Compound	Symmetry	Case	Theory	Remark	Result
hexagonal molybdenum disulfide (MoS2)	#194	2H, tensile loading ∥ [2-1-10], uniaxial stress state	r2SCAN+rVV10	-	volume change (at 1% tensile strain) 0.6 %; volume change (at 2.5% tensile strain) 1.4 %; volume change (at 5% tensile strain) 2.7 %; volume change (at 7.5% tensile strain) 3.9 %; volume change (at 10% tensile strain) 4.9 %; volume change (at 12.5% tensile strain) 5.7 %
amorphous mixed oxide of indium, gallium and zinc in the atomic proportions 5:1:6	-	O atom (bonded to 2 In and 1 Zn; to 2 In and 2 Zn without the defect; 2.92 Å from the defect) at an O vacancy holding two H (charge +2; as one H on metal and a hydroxyl; the missing O was bonded to 2 In and 1 Ga; nearest metals Ga at 1.7 Å, In at 2.1 Å, Zn at 3.2 Å, In at 3.3 Å and Zn at 3.4 Å)	HSE06 on r2SCAN geometries	such values missed their lab check; a learned potential made the glass	quadrupole coupling C_Q of ¹⁷O 4.35 MHz
wurtzite aluminum nitride	-	Ge_N defect, net magnetization 1 μB (q = 0), 0 μB (q = -1)	DD-r2SCAN	such barriers missed their lab check, and real ones can be far lower	classical capture barrier from the configuration-coordinate curves (electron capture at charge 0) 2.07 eV; Marcus capture barrier (electron capture at charge 0) 2.03 eV
AlN (wurtzite), In content 8.33% of cation sites	-	stress-free, Al44In4N48 SQS supercell, one configuration	r²SCAN	the same calculation in r2SCAN+rVV10 missed its lab check	electromechanical coupling kt² 5.9 %